Simulation summary

HCOO adsorbed on Ru(0001) precovered with 1.9 (Cp) per nm², 1.59 nm² cell by rev-vdW-DF2 → shortest O-Ru distance (adsorbate O, surface Ru) 2.13 angstrom, longest oxygen-carbon bond length in the adsorbate 1.27 angstrom, C–H bond length in the adsorbate 1.11 angstrom